DFT results

We ran r2SCAN on La2Co3IrAs4 (lanthanum cobalt iridium arsenide) [No. 115] and found that its mean atoms-in-molecules (AIM) charge on La is 1.55 e, its mean atoms-in-molecules (AIM) charge on Co is -0.04 e, its mean atoms-in-molecules (AIM) charge on Ir is -0.81 e and its mean atoms-in-molecules (AIM) charge on As is -0.54 e.

When copper [No. 225] is calculated with r2SCAN, the mean atoms-in-molecules (AIM) charge on Cu is 0.00 e.

When KMgVBr6 (potassium magnesium vanadium bromide) [No. 15] is calculated with r2SCAN+U+rVV10, the mean atoms-in-molecules (AIM) charge on K is 0.86 e, the mean atoms-in-molecules (AIM) charge on Mg is 1.71 e, the mean atoms-in-molecules (AIM) charge on V is 1.66 e and the mean atoms-in-molecules (AIM) charge on Br is -0.70 e.

When Rh5Zn2Sn intermetallic [No. 139] is calculated with r2SCAN, the mean atoms-in-molecules (AIM) charge on Rh is -0.35 e, the mean atoms-in-molecules (AIM) charge on Zn is 0.42 e and the mean atoms-in-molecules (AIM) charge on Sn is 0.93 e.

When Na2UF6 (sodium uranium fluoride) [No. 150] is calculated with r2SCAN+U, the mean atoms-in-molecules (AIM) charge on Na is 0.91 e, the mean atoms-in-molecules (AIM) charge on U is 2.91 e and the mean atoms-in-molecules (AIM) charge on F is -0.79 e.

We ran r2SCAN on SmPtGe2 (samarium platinum germanide) [No. 71] and found that its mean atoms-in-molecules (AIM) charge on Sm is 1.60 e, its mean atoms-in-molecules (AIM) charge on Pt is -1.30 e and its mean atoms-in-molecules (AIM) charge on Ge is -0.15 e.

We ran r2SCAN on Ce2OsPt3Si4 (cerium osmium platinum silicide) [No. 115] and found that its mean atoms-in-molecules (AIM) charge on Ce is 1.62 e, its mean atoms-in-molecules (AIM) charge on Os is -1.15 e, its mean atoms-in-molecules (AIM) charge on Pt is -1.83 e and its mean atoms-in-molecules (AIM) charge on Si is 0.85 e.

When IrPtGe2 (iridium platinum germanide) [No. 26] is calculated with r2SCAN, the mean atoms-in-molecules (AIM) charge on Ir is -0.63 e, the mean atoms-in-molecules (AIM) charge on Pt is -0.64 e and the mean atoms-in-molecules (AIM) charge on Ge is 0.63 e.

We ran r2SCAN on CaPd2Sb2 (calcium palladium antimonide) [No. 129] and found that its mean atoms-in-molecules (AIM) charge on Ca is 1.47 e, its mean atoms-in-molecules (AIM) charge on Pd is -0.69 e and its mean atoms-in-molecules (AIM) charge on Sb is -0.04 e.

When LaScTe2 (lanthanum scandium telluride) [No. 166] is calculated with r2SCAN+rVV10, the mean atoms-in-molecules (AIM) charge on La is 1.42 e, the mean atoms-in-molecules (AIM) charge on Sc is 1.54 e and the mean atoms-in-molecules (AIM) charge on Te is -1.48 e.

We ran r2SCAN on AuIn8Bi2 intermetallic [No. 12] and found that its mean atoms-in-molecules (AIM) charge on Au is -1.03 e, its mean atoms-in-molecules (AIM) charge on In is 0.21 e and its mean atoms-in-molecules (AIM) charge on Bi is -0.31 e.

When Nd2Fe2O3Se2 [No. 139] is calculated with r2SCAN, the mean atoms-in-molecules (AIM) charge on Nd is 2.12 e, the mean atoms-in-molecules (AIM) charge on Fe is 1.14 e, the mean atoms-in-molecules (AIM) charge on O is -1.37 e and the mean atoms-in-molecules (AIM) charge on Se is -1.21 e.

We ran r2SCAN+U on CrVO4 [P2/c] and found that its mean atoms-in-molecules (AIM) charge on Cr is 1.94 e, its mean atoms-in-molecules (AIM) charge on V is 2.40 e and its mean atoms-in-molecules (AIM) charge on O is -1.08 e.

When C17H20N2 [P21] is calculated with r2SCAN+rVV10, the mean atoms-in-molecules (AIM) charge on C is 0.10 e, the mean atoms-in-molecules (AIM) charge on H is 0.04 e and the mean atoms-in-molecules (AIM) charge on N is -1.25 e.

We ran r2SCAN on Sc5Ir3 intermetallic [No. 12] and found that its mean atoms-in-molecules (AIM) charge on Sc is 1.52 e and its mean atoms-in-molecules (AIM) charge on Ir is -2.53 e.

When Sr3InAlSi2 (strontium indium aluminum silicide) [No. 44] is calculated with r2SCAN, the mean atoms-in-molecules (AIM) charge on Sr is 1.34 e, the mean atoms-in-molecules (AIM) charge on In is -0.92 e, the mean atoms-in-molecules (AIM) charge on Al is 0.74 e and the mean atoms-in-molecules (AIM) charge on Si is -1.92 e.

When LaNi2BiAs [P4/nmm] is calculated with r2SCAN, the mean atoms-in-molecules (AIM) charge on La is 1.55 e, the mean atoms-in-molecules (AIM) charge on Ni is -0.23 e, the mean atoms-in-molecules (AIM) charge on Bi is -0.48 e and the mean atoms-in-molecules (AIM) charge on As is -0.61 e.

We ran r2SCAN on Ca4Al6CrO16 [I-4] and found that its mean atoms-in-molecules (AIM) charge on Ca is 1.65 e, its mean atoms-in-molecules (AIM) charge on Al is 2.57 e, its mean atoms-in-molecules (AIM) charge on Cr is 2.19 e and its mean atoms-in-molecules (AIM) charge on O is -1.51 e.

When Ga2TeSeS [No. 9] is calculated with r2SCAN+rVV10, the mean atoms-in-molecules (AIM) charge on Ga is 1.00 e, the mean atoms-in-molecules (AIM) charge on Te is -0.40 e, the mean atoms-in-molecules (AIM) charge on Se is -0.74 e and the mean atoms-in-molecules (AIM) charge on S is -0.87 e.

We ran r2SCAN+rVV10 on Cs2Ag2Se3 (cesium silver selenide) [No. 15] and found that its mean atoms-in-molecules (AIM) charge on Cs is 0.78 e, its mean atoms-in-molecules (AIM) charge on Ag is 0.19 e and its mean atoms-in-molecules (AIM) charge on Se is -0.65 e.

When Ba3LaAu2Ga6 [P6/mmm] is calculated with r2SCAN, the mean atoms-in-molecules (AIM) charge on Ba is 1.28 e, the mean atoms-in-molecules (AIM) charge on La is 1.47 e, the mean atoms-in-molecules (AIM) charge on Au is -1.07 e and the mean atoms-in-molecules (AIM) charge on Ga is -0.53 e.

When Ni6SiTe2 [No. 107] is calculated with r2SCAN, the mean atoms-in-molecules (AIM) charge on Ni is -0.04 e, the mean atoms-in-molecules (AIM) charge on Si is 0.44 e and the mean atoms-in-molecules (AIM) charge on Te is -0.08 e.

When Ca2Ni2GeSi [No. 99] is calculated with r2SCAN, the mean atoms-in-molecules (AIM) charge on Ca is 1.33 e, the mean atoms-in-molecules (AIM) charge on Ni is -0.48 e, the mean atoms-in-molecules (AIM) charge on Ge is -0.96 e and the mean atoms-in-molecules (AIM) charge on Si is -0.73 e.

When Ba2Sc2Mg15 intermetallic [No. 166] is calculated with r2SCAN, the mean atoms-in-molecules (AIM) charge on Ba is 1.06 e and the mean atoms-in-molecules (AIM) charge on Sc is 0.70 e.